1. Ir₀.₇₅Rh₀.₂₅Ge (No. 62), chemically disordered alloy: r2SCAN meta-GGA mixing energy -4.2 meV/atom, interaction parameter -0.045 eV per shared site, density 12.98 g/cm³, volume above Vegard's law 0.0 %
2. ZnGe0.625Si0.375P2 (I-42d), random alloy: r2SCAN meta-GGA mixing energy 1.2 meV/atom, interaction parameter 0.020 eV per shared site, density 3.90 g/cm³, volume above Vegard's law 0.0 %
3. Cr₀.₇₅Mn₀.₂₅Si (No. 198), chemically disordered alloy: r2SCAN meta-GGA mixing energy 2.2 meV/atom, interaction parameter 0.024 eV per shared site, net spin moment 0.45 μB/atom, density 5.53 g/cm³, volume above Vegard's law -0.6 %
4. Rh₀.₂₅Hf₀.₇₅Sn (No. 198), chemically disordered alloy: r2SCAN meta-GGA mixing energy 30.3 meV/atom, interaction parameter 0.323 eV per shared site, density 10.89 g/cm³, volume above Vegard's law 0.9 %